We ran DFT-HSE06 on Cs2RbAu3 (space group P-3m1) and found that its calculated Eg is 0.9 eV.
We ran DFT-r2SCAN on hexagonal B2 Lu1 Rh3 (space group P6/mmm) and found that its modulus of elasticity in shear is 115.1 GPa and its E is 296 GPa.
We ran DFT-HSE06 on rhombohedral C2 Cs1 Fe1 O6 (space group R3̄) and found that its largest atomic magnetic moment is 4.10 μ_B, its saturation magnetization is 0.00 T and its energy by which FM order is favored over the best competing order is -16 meV per magnetic atom.
When Cs2TlBiSb2 (space group Cm) is calculated with r²SCAN+rVV10, the ΔHf is -0.4 eV/atom.